{"formula": "Ni3PtGe2Si2", "sg": "Pm, No. 6", "case": "uniaxial [001] strain of +2%", "xc": "LDA", "volume [Å³/atom]": 13.1}